Calculated properties

When the reaction C3H8ClSi* + H2O → SiMe3Cl + OH* at a full inhibitor layer of chlorotrimethylsilane (bound by SiMe3Cl → SiC3H8Cl* + ½ H2; 2.5 per nm²) on bare Ru(0001) slab (1.57 nm² of surface per supercell) is calculated with rev-vdW-DF2//r2SCAN+rVV10 (remark: r2SCAN+rVV10 missed its lab check on layers' densities and losses; a barrierless path may exist; a higher saddle may lie on the way; other bonds change too; some of the layer's molecules broke further as it was packed), the TS energy relative to separated reactants is -0.02 eV and the largest on-path barrier, referenced to a local minimum along the path is 0.66 eV. We ran transition-state theory on rev-vdW-DF2//r2SCAN+rVV10 on the reaction MoO2Cl2 → MoO2Cl* + Cl* at a full inhibitor layer of (dimethylamino)trimethylsilane (bound by SiMe3(NMe2) + H* → SiC3H9* + C2H7N; 3.1 per nm²) on OH-covered m-HfO2(-111) (terminal hydroxyls: 2.3 nm⁻², bridging hydroxyls: 2.3 nm⁻²) (1.31 nm² supercell, gas pressure 10 Pa) (remark: not checked against measurements; from a constrained structure, not a true saddle; in the adsorbed product the ligand only bridges to the surface; the top may be a constrained point on the way into the layer; the top of the way in, as none of the reaction's own was located; with estimated vibrations) and found that its log10 of the reverse rate constant in s⁻¹ at 400 °C is 6.1. When the reaction CoCp(CO)2 → Co(CO)2* + C5H5* (CoCp(CO)2 = dicarbonyl(cyclopentadienyl)cobalt) at a full inhibitor layer of aniline (bound by aniline → C6H6N* + ½ H2; 5.4 per nm²), less one molecule per cell, on bare Cu(111) slab (1.48 nm² of surface per supercell) is calculated with r2SCAN+rVV10 (remark: not checked against measurements; a product has no bond to the surface, and might desorb; the inhibitors move aside, over an unknown barrier), the ΔE_rxn (separated reactants → adsorbed products) is 1.65 eV. When the reaction Hf(NEtMe)4 → Hf(NEtMe)3* + NEtMe* (Hf(NEtMe)4 = tetrakis(ethylmethylamido)hafnium) on bare WC(0001) with W termination (0.88 nm² of surface per supercell) is calculated with rev-vdW-DF2//r2SCAN+rVV10 (remark: not checked against measurements), the ΔE_rxn (separated reactants → adsorbed products) is -2.86 eV. We ran transition-state theory on rev-vdW-DF2//r2SCAN+rVV10 on the reaction Mo(PhEt)2 → Mo(PhEt)* + PhEt (with further changes of bonds; Mo(PhEt)2 = bis(ethylbenzene)molybdenum) on dehydrated a-SiO2 (1.4 free OH nm⁻², strained and exposed Si) (1.45 nm² supercell, gas pressure 10 Pa) (remark: this method missed its lab check on sticking probabilities; a lower path may exist; a spin crossing wasn't calculated; one patch of a glass that a learned potential made; other bonds change too; the path was followed in a higher electronic state; the saddle may be that of another motion; the slab has a lower form) and found that its E_a(from adsorbed state, 250 °C) in the Arrhenius rate law is 1.17 eV, its log k (base 10, k in s⁻¹) for the surface reaction from the adsorbed state at 250 °C is 2.6, its log10 of the reverse rate constant in s⁻¹ at 250 °C is 4.3 and its log10 of the probability of reaction per gas-surface collision at 250 °C is -8.7. When the reaction Ru(tmm)(CO)3 → Ru(tmm)(CO)2* + CO* (with further changes of bonds; Ru(tmm)(CO)3 = tricarbonyl(trimethylenemethane)ruthenium) on CoSi2(111) (bare, Si-Co-Si termination) (1.10 nm² of surface per supercell) is calculated with r2SCAN+rVV10 (remark: this method missed its lab check on barriers; a higher saddle may lie on the way; a lower path may exist), the TS energy relative to separated reactants is -1.99 eV. When the reaction CCTBA → Co2(CO)5(C6H10)* + CO (CCTBA = dicobalt hexacarbonyl tert-butylacetylene) on amorphous Si3N4 with 4.3×10¹⁴ cm⁻² NH2 and 4.3×10¹⁴ cm⁻² NH (1.16 nm² supercell, gas pressure 10 Pa) is calculated with transition-state theory on optB88-vdW//r2SCAN+rVV10 (remark: r2SCAN+rVV10 missed its lab check on sticking probabilities; a lower, reacted state exists; its edge-sharing tetrahedra may be unusually reactive; one patch of a glass that a learned potential made; the adsorbed and transition states count from slightly different forms of the surface; the reference surface relaxed to a lower form; the slab has a lower form), the E_a(from adsorbed state, 250 °C) in the Arrhenius rate law is 1.25 eV and the log k (base 10, k in s⁻¹) for the surface reaction from the adsorbed state at 250 °C is 2.5. When the reaction Ru(acac)2(CO)2 → C12H13O6Ru* + H* (by C-H scission, with the H going to the surface's N; Ru(acac)2(CO)2 = bis(acetylacetonato)dicarbonylruthenium) at a full inhibitor layer of aniline (bound by aniline → C6H6N* + ½ H2; 4.5 per nm²) on TiN (100), bare (1.78 nm² supercell, gas pressure 10 Pa) is calculated with transition-state theory on optB88-vdW//r2SCAN+rVV10 (remark: not checked against measurements; from a constrained structure, not a true saddle; with estimated vibrations), the E_a(from adsorbed state, 250 °C) in the Arrhenius rate law is 4.05 eV, the log k (base 10, k in s⁻¹) for the surface reaction from the adsorbed state at 250 °C is -29.3 and the log10 of the probability of reaction per gas-surface collision at 250 °C is -41.3.